zinc-blende InP (F-43m), N on P's site next to P on In's site, charge +1, spin 1/2, about C3v symmetry, nucleus: P with 4 In at 2.55 to 2.56 Å, 3.71 Å from the atom with the most spin, mean of 3 alike / HSE06 (remark: this charge is never the stable one; the isotropic part lacks core polarization) / ³¹P Fermi contact hyperfine constant: 9.97 MHz / ³¹P anisotropic hyperfine coupling constant b (A∥ = a + 2b): 9.15 MHz
monoclinic HfO2 (P21/c), (Nb_Hf–F_i) defect complex, charge -1, spin 1/2, about C1 symmetry, nucleus: Nb with 7 O at 2.02 to 2.35 Å and 1 F at 2.50 Å, part of the defect and with the most spin / DD-PBE0 on HSE06 geometries / N↑ − N↓ in the atom's Voronoi cell: 0.795 electrons
monoclinic ZrO2 (P21/c), (Ti_Zr–O_i) defect complex, charge 0, atom: O with 1 O at 1.48 Å and 3 Zr at 2.12 to 2.71 Å, part of the defect / r²SCAN / O Bader charge q (ground state): -0.67 e
α-quartz SiO2, (C_Si–Na_i) defect complex, charge 0, spin 1/2, about C1 symmetry, nucleus: O with 1 C at 1.38 Å, 1 Si at 1.65 Å and 1 Na at 2.28 Å, 1.38 Å from the atom with the most spin / HSE06 / ¹⁷O A_iso: -12.1 MHz / anisotropic part b of the ¹⁷O hyperfine interaction (A∥ = a_iso + 2b): -15.2 MHz / ¹⁷O CQ: -9.02 MHz / asymmetry of the EFG tensor: 0.52 / N↑ − N↓ in the atom's Voronoi cell: 0.079 electrons / Ns↑ − Ns↓ in the atom's PAW sphere: 0.002 electrons
the reaction CoCp(CO)2* → Co(CO)2* + (Cp)* on Si-terminated CoSi2(111) precovered with 2.0 (Cp) per nm², 1.49 nm² cell / harmonic transition-state theory on optB88-vdW//rev-vdW-DF2 (remark: the same calculation in rev-vdW-DF2 missed its lab check on clean surfaces' barriers; the layer rearranges into a higher form than its reference, and a lower one may exist; the search may have missed a lower arrangement of the layer; any barrier to entering the layer is left out; DFT didn't follow the whole path; may be too fast, as any rise to the separated fragments isn't counted) / log10 of the probability of reaction per impinging gas molecule at 300 °C, provided the layer does not block it: -2.2
Be-doped Ge (Fd-3m, 3.12 at.% substitutional Be, 1.4×10²¹ cm⁻³), periodic array of neutral dopants, at the undoped r2SCAN lattice, no spin-orbit coupling, conduction band edge taken at L / HSE06 on r2SCAN geometries (remark: not checked against measurements) / band velocity at the Fermi surface normalized to the undoped band's (corrected for the dopant array's band folding): 1.01 / spectral weight retained by the unfolded band at EF: 90 % / beryllium admixture in the band at the Fermi energy: 2.7 % / percentage contribution of the replaced atom to the undoped band at the Fermi level: 3.1 %
hydroxylated rutile SnO2(110) with 4.7 terminal OH and 4.7 bridging OH per nm², reaction O-Sn(iPr)(NMe2)2* + H2O → O-Sn(iPr)(NMe2)(OH)* + HNMe2 (co-reactant's ligand exchange; following O-H* + Sn(iPr)(NMe2)3 → O-Sn(iPr)(NMe2)2* + HNMe2; the grafted Sn is bonded to one O of the surface), 1.29 nm² cell / rev-vdW-DF2//r2SCAN+rVV10 (remark: not checked against measurements; other bonds change too; sensitive to the slab's thickness) / E(separated products) − E(separated reactants): -0.28 eV / reaction energy ΔE, separated reactants → adsorbed products (before desorption): -0.91 eV / desorption energy of the gaseous product: 0.63 eV
4H-SiC (P63mc), (Mg_Si–F_i) defect complex, 4H polytype, charge -1, C1 but nearly Cs symmetry, local vibrational mode: the 5th highest of 6 found about its light atoms, mostly of atoms other than the defect's F and Mg, in a phonon gap / r²SCAN (remark: its lab check passed, but had no case like this; the structure changed as it relaxed; further local modes may be missing) / ²⁴Mg → ²⁶Mg isotope shift of the harmonic frequency (defect Mg atom substituted): -2.4 cm^-1 / ¹²C→¹³C isotope shift of the harmonic frequency for one C atom 2.03 Å from the defect's Mg: -6.9 cm^-1
Mn at the [1-100](11-24) STGB in hcp Ru (tilt axis [1-100], boundary plane (11-24)), substituting on the most compressed Ru site, one solute atom per 0.65 nm² / r²SCAN (remark: this method missed its lab check) / energy of the segregated solute minus that of the solute on a substitutional site in bulk Ru: -0.11 eV
GaSb, Ga-vacancy-assisted migration of Ga-site B, path: the lowest for long-range travel, charge -3 / HSE06 (remark: not checked against measurements) / minimum eigenvalue of ΔPij = Pij(saddle) − ⟨Pij(ground state)⟩, averaged over orientations, P being the elastic dipole tensor (positive for expansion): -6.6 eV / middle principal value of the elastic dipole difference between the transition state and the orientational average of the ground state, positive for expansion: 2.5 eV / largest eigenvalue of ΔPij = Pij(saddle) − ⟨Pij(ground state)⟩ averaged over orientations (positive for lattice expansion): 4.2 eV
MgZnO2 (Pmc21) with Ga on 3.12% of the Mg sites (6.6×10²⁰ cm⁻³), ordered alloy, periodic array of neutral dopants, at the undoped r2SCAN lattice, no spin-orbit coupling / LAK on r2SCAN geometries (remark: the same calculation in HSE06 missed its lab check) / Moss–Burstein shift from rigid-band filling of the pure host to the same electron concentration: 0.746 eV / Drude effective mass of the dopant-free host with as many conduction electrons, modelled with rigid bands: 0.441 m₀ / unscreened plasma energy of the undoped host in the rigid-band approximation at the same electron concentration: 1.44 eV
Si, (Te_Si–Te_Si) defect complex, net spin 0 μB at charge +2 and 1 μB at charge +1 / HISS (remark: it has rearranged away from the named sites; this method missed its lab check) / (2+/+) double donor level above the valence band: 1.09 eV / (2+/+) double donor level below the conduction band: 0.33 eV